formula	case	method	remark	(+1/-1) charge transition level above the a-La2O3 VBM [eV]
H interstitial near the amorphous La2O3/amorphous SiO2 interface	2.4 Å from interface 1 in a-SiO2, bonded to 1 O for q = +1 and to 1 Si for q = -1	TASK	one site in one model; includes a wider rearrangement of the stack; not converged with the cell's size; the same calculation in HSE06 missed its lab check	2.39